Compound & Symmetry & Theory & Remark & Highest Γ-point phonon frequency [cm^-1] \\
\hline
K$_{4}$AuCl$_{3}$ & Pm-3m, No. 221 & r2SCAN & without LO-TO splitting & 141 \\
La$_{3}$YSb$_{4}$ & Cmmm, No. 65 & MACE-MPA-0 (machine-learned potential) & without LO-TO splitting & 151 \\
TaReS$_{2}$Se$_{2}$ & P3m1, No. 156 & rVV10 & without LO-TO splitting & 361 \\
Sc3As2Se & Immm & HSE06 & without LO-TO splitting & 261 \\